DFT results

Formula  Space group  Case  Method  Remark  Equilibrium activation energy Q for diffusion via Mo vacancies in the Mo-rich limit, measured from its lowest-energy site [eV]  Activation energy for Mo-vacancy-mediated diffusion at equilibrium under Si-rich conditions, referenced to the most stable site [eV]
trimolybdenum silicide  #223  solute W atoms, rich limits set by the pure elements or spontaneous vacancies, ignoring other compounds  PBEsol on r²SCAN geometries  the same calculation in r2SCAN missed its lab check; this route is in doubt  5.52  5.03